DFT results

We ran ωB97M-V/SMD//B3LYP-D4 with no outer waters on VO(OH)3(H2O)⁻ (aq) (distorted trigonal bipyramidal, doublet) and found that its V–oxo Wiberg bond index is 1.76, its lowest V–OH Wiberg bond index is 0.61, its highest WBI among the V–OH bonds is 0.62 and its V–OH2 Wiberg bond index is 0.23.